Task: estimate the LDA result for SnPbSeTe [P2/m, #10].
Answer: volume 28.7 Å³ per atom

Q: What does SG4 give for VIrCo [P63/mmc] (+0.75% biaxial strain in the (0001) plane)?
A: The volume is 12.3 Å³ per atom.

Q: What does vdW-DF-cx give for Al4TaSc [F-43m, #216]?
A: The volume is 16.5 Å³ per atom.

Task: estimate the GAM result for InGa5TlSb7 [R3m].
Answer: volume 34.0 Å³ per atom